hydrogenated amorphous SiC with 42 atomic percent hydrogen (simulated as Si₄₀C₄₄H₆₀), reaction Si-Si + CH3OH → Si-OCH3 + H-Si of one molecule with one Si-Si bond, with the molecule sitting beside a chosen 2.38 Å Si–Si bond, before reaction, whose attacked Si is bonded to 3 C and 1 Si and whose leaving Si is bonded to 3 C and 1 Si at 97°, 109° and 115° to it / r2SCAN+rVV10 (remark: the glass is a bond-switching model) / distance of the leaving Si from the Si under attack: 2.38 Å / separation between the Si under attack and the incoming molecule's O: 5.07 Å / d(O_molecule–H_transferred): 0.97 Å / Si···H distance (leaving atom to transferred atom): 4.71 Å